Simulation summary

crystal  space group  system  functional  remark  energy relative to the P63/mmc (form 1) phase [meV per atom]
delta′-NNb  P6_3/mmc  initial space group P63/mmc, form 2  MS2  doubtful: it includes the strain energy of another functional's geometry  -187.7